Simulation summary

With rev-vdW-DF2, we obtain for CH3 adsorbed on the mixed aluminum/iridium-terminated (110) face of IrAl already carrying 3.9 aluminum adatoms per square nanometer (1.02 nm² surface supercell) a nearest surface Al distance from adsorbate C of 1.96 Å and a d(C–H) in the adsorbate of 1.10 Å.
With rev-vdW-DF2, we obtain for CH3 adsorbed on an Al/Ni-terminated NiAl(110) slab already carrying 1.2 iPr-dad per nm² (1.64 nm² cell, iPr-dad: 1,4-diisopropyl-1,4-diazabutadiene) a nearest surface Al distance from adsorbate C of 2.19 Å, a nearest surface Ni distance from adsorbate C of 2.27 Å and a d(C–H) in the adsorbate of 1.11 Å.